Task: estimate the RPBE//rev-vdW-DF2 result for Al(N(CH3)2)3 adsorbed on Al/Ni-terminated NiAl(110) precovered with 6.1 Cl per nm² (1.64 nm² surface supercell) (remark: the same calculation in rev-vdW-DF2 missed its lab check on clean surfaces; the search may have missed a lower arrangement of the layer).
Answer: adsorption energy (negative if bound) 0.35 eV and change in adsorption energy from the clean surface (positive if weaker) 1.10 eV

Q: What does r2SCAN+rVV10//rev-vdW-DF2 give for the Ir(C₂H₄)₂(acac) adsorbate on Ir(111) in the presence of 6.2 pre-adsorbed CH₃ per nm² (1.61 nm² cell, acac: acetylacetonate) (remark: the same calculation in rev-vdW-DF2 missed its lab check on clean surfaces)?
A: The adsorption energy (negative if bound) is -0.86 eV.

Task: estimate the RPBE//rev-vdW-DF2 result for MoCp2Cl2 adsorbed on Mo(110) precovered with 11.4 H per nm² (1.75 nm² surface supercell) (remark: the same calculation in rev-vdW-DF2 missed its lab check on clean surfaces; an adsorbed state may be short-lived).
Answer: adsorption energy (negative if bound) -0.62 eV

Task: estimate the ωB97M-V//r2SCAN+rVV10 result for XeF₂/aminated m-HfO₂(001) (3.8 μ-NH₂ and 3.8 μ-OH per nm²) (intact molecule, surface coverage 0.95 nm^-2) (remark: not checked against measurements; the surface is metastable, as it has a lower form; at best metastable, as a reacted form is lower in r2SCAN+rVV10).
Answer: adsorption energy (negative if bound) -0.64 eV

Task: estimate the rev-vdW-DF2 result for AlH2(CH3) adsorbed on Al/Cu-terminated θ-CuAl2(101) (remark: this method missed its lab check).
Answer: adsorption energy (negative if bound) -1.63 eV and formation energy (against Al(s), CH4(g) and H2(g)) -0.04 eV

Task: estimate the optB88-vdW//rev-vdW-DF2 result for TiCpCl3 adsorbed on Si-terminated C54-TiSi2(111) precovered with 17.6 Ti per nm² (1.36 nm² surface supercell) (remark: the same calculation in rev-vdW-DF2 missed its lab check on clean surfaces; the program warned about an electronic state; an adsorbed state may be short-lived; it may split as it lands).
Answer: adsorption energy (negative if bound) -4.62 eV

Q: What does r2SCAN+rVV10//rev-vdW-DF2 give for CH₃ adsorbed on the Ru(0001) surface with 1.3 preadsorbed Cp ligands per nm² (1.59 nm² surface supercell) (remark: the same calculation in rev-vdW-DF2 missed its lab check on clean surfaces)?
A: The adsorption energy (negative if bound) is -2.36 eV.

Q: What does ωB97M-V//r2SCAN+rVV10 give for RuCp2 adsorbed on bare Ge(111), with adatoms and rest atoms (2×2) (intact molecule, surface coverage 0.60 nm^-2) (remark: the same calculation in r2SCAN+rVV10 missed its lab check)?
A: The adsorption energy (negative if bound) is -0.69 eV.

Task: estimate the rev-vdW-DF2 result for Pt(CH₃)₂(CO)₂ adsorbed on Si-terminated PtSi(011) (axes b < a < c) precovered with 15.8 Si per nm² (1.58 nm² surface supercell) (remark: this method missed its lab check on clean surfaces; the surface itself rearranges; the search may have missed a lower arrangement of the layer).
Answer: adsorption energy (negative if bound) -1.08 eV

Task: estimate the rev-vdW-DF2 result for O₃ on the (100) surface of rhodium (remark: this method missed its lab check; a stray imaginary mode, so a lower structure may lie near; some starts fell apart, so it may be short-lived).
Answer: adsorption energy (negative if bound) -3.11 eV and formation energy (against H2O(g) and H2(g)) 5.48 eV

Task: estimate the rev-vdW-DF2 result for HN(CH₃)₂/ScSi(010) (Sc/Si-terminated, axis convention c < a < b) (remark: this method missed its lab check).
Answer: adsorption energy (negative if bound) -1.18 eV and formation energy (against CH4(g), NH3(g) and H2(g)) 0.72 eV

Task: estimate the HSE06-D3//r2SCAN+rVV10 result for CF2 adsorbed on GaN(0001), with three F for every four top Ga atoms (coverage 0.95 per nm², intact) (remark: not checked against measurements; the slab has an unscreened polarization field; a bond of the surface opens).
Answer: adsorption energy (negative if bound) -1.88 eV